First-principles data

According to rev-vdW-DF2, the reaction Mo((CH3)3CN)N* → MoN* + (CH3)3CN* on Mo/N-terminated β-Mo2N(001) has a Mo-N distance in the transition state (breaking bond) of 2.56 Å, a magnitude of the transition state's imaginary frequency (rigid slab) of 62 cm-1, a net Bader charge on the adsorbate in the transition state of -1.21 e and a zero-point correction to the forward barrier of -0.03 eV.